First-principles data

Within r2SCAN+rVV10, SrAlBi (Pnma) is found to have a formation energy per atom of -0.59 eV atom⁻¹.
Within r2SCAN shifted to the HSE06 gap, Dy2ZrS5 (Pnma, #62) is found to have a RI at 589 nm (along a) of 3.03, a refractive index at 589 nm for light polarized along b of 3.13 and a c-axis refractive index at 589 nm of 3.02.
Within DFT (r2SCAN), CaCu6Ga12 (R-3m, #166) is found to have an average volume of calcium atoms by Bader partitioning of 15.4 Å³, an average volume of copper atoms by Bader partitioning of 14.4 Å³ and an average volume of gallium atoms by Bader partitioning of 17.2 Å³.
Y2TaRu5Si2 (P4/mbm, #127) was studied in DFT (r2SCAN), where its absorption cross section per unit volume of a small sphere in water from 400 to 700 nm equals 8.3 μm²/μm³ and its absorption cross section per unit volume of a small sphere in water from 700 to 1350 nm equals 3.7 μm²/μm³.
BaAg2SnSb2 (P-3m1, #164) was studied in r2SCAN+rVV10, where its rigidity modulus equals 21.6 GPa, its E equals 56.5 GPa, its Poisson's ratio equals 0.31, its ρ equals 7.18 g/cm³, its bulk modulus (K) equals 44.0 GPa and its universal anisotropy index A^U equals 1.2.
ErMoO4Cl (C2/m, #12) was studied in DFT (r2SCAN), where its average Er Bader charge equals 2.27 e, its average Mo Bader charge equals 2.77 e, its average O Bader charge equals -1.08 e and its average Cl Bader charge equals -0.74 e.
Within DFT (r2SCAN), YMgPtAg (F-43m, #216) is found to have a Re(ε) at 633 nm of -7.9 and an imaginary part of the dielectric function at 633 nm of 6.3.
L12 NbZn3 (Pm-3m, #221) was studied in DFT (r2SCAN), where its Im ε_inter at ħω = 0.5 eV equals 13, its Im ε_inter at ħω = 0.75 eV equals 18, its Im ε_inter at ħω = 1 eV equals 23, its Im ε_inter at ħω = 1.25 eV equals 17, its Im ε_inter at ħω = 1.5 eV equals 14 and its Im ε_inter at ħω = 2 eV equals 9.4.
Ni9Al2Sn (P4/mmm) was studied in DFT (r2SCAN), where its Im ε_inter at ħω = 3 eV equals 8.7 and its Im ε_inter at ħω = 5 eV equals 7.6.
Within DFT (r2SCAN), Au5InGa (P4/mmm, #123) is found to have an interband ε2 averaged over 800–2500 nm of 28.
Within DFT (r2SCAN), La2Ni5Ir5 (Pmmm, #47) is found to have an Im ε_inter at ħω = 0.5 eV of 102, an Im ε_inter at ħω = 0.75 eV of 69, an Im ε_inter at ħω = 1 eV of 54, an Im ε_inter at ħω = 1.25 eV of 50, an Im ε_inter at ħω = 1.5 eV of 37 and an Im ε_inter at ħω = 2 eV of 29.
Within DFT (r2SCAN), TlHP2O7 (P21/c, #14) is found to have a CBM effective mass of 0.57 mₑ.
Within DFT (r2SCAN), Zr4InGe (P4/mcc) is found to have a rigidity modulus of 67.6 GPa, an E of 169 GPa, a Poisson's ratio of 0.25, a ρ of 7.12 g/cm³, a bulk modulus (K) of 111 GPa and a universal anisotropy index A^U of 0.30.
Within DFT (r2SCAN), Ti4MoRu3 (P4/mmm, #123) is found to have an unscreened plasma energy of the conduction electrons of 5.08 eV, an unscreened plasma energy (minimum over polarisation directions) of 4.13 eV, a lowest plasmon frequency of 10.93 eV, a percentage of solar radiation absorbed by an opaque slab of 41 %, a daylight transmission at 10 nm thickness of 13 % and a bandwidth of hyperbolic dispersion of 0.00 eV.
Rb2TcI4Br2 (C2/m, #12) was studied in r2SCAN+rVV10, where its formation energy per atom equals -1.06 eV atom⁻¹.
YAu4Zn (C2/m, #12) was studied in DFT (r2SCAN), where its formation energy per atom equals -0.52 eV atom⁻¹.